Simulation summary

Formula & Space group & Theory & Remark & ScTaO4–AlTaO4 mixing energy (P21 endmembers as reference) [meV atom⁻¹] \\
\hline
ScAlTa2O8 & P1 & HSE06 & doubtful: it includes the strain energy of another functional's geometry & -9.026 \\